According to r2SCAN meta-GGA, the Σ9 (114)[1-10] symmetric tilt grain boundary in diamond-cubic C (remark: a lower structure may exist) has a distance from the center of the largest interstitial hole to the nearest nucleus of 1.92 Å.